First-principles data

With M06-SX, we obtain for tetragonal K<sub>2</sub>BaIrO<sub>4</sub> (I-4m2, no. 119) (-1% biaxial strain in the (001) plane) a computed E<sub>gap</sub> of 2.9 eV.
Calculations on rhombohedral Cd<sub>5</sub>Mg<sub>2</sub>Te<sub>7</sub> (R3m, no. 160) (-1.6% uniaxial strain along [0001]) with DFT-HSE06 yield a computed E<sub>gap</sub> of 1.8 eV.